DFT results

We ran DFT-HSE06 on a (-112)-oriented NaTbP2S6 surface (P-1) (outermost layer half a plane of S, subsurface half a plane of S and S, from the bulk band edges) (remark: 4f levels left out) and found that its ionization potential is 6.80 eV. As measured, CdS (phase not stated) has an ionisation energy of 7.26 eV (photothreshold). When the (10-10) face of cadmium sulfide (CdS) (P6_3mc) (outermost layer half a plane of Cd2S2, subsurface CdS, from the bulk band edges) is calculated with r2SCAN+rVV10, the ionization potential is 6.46 eV.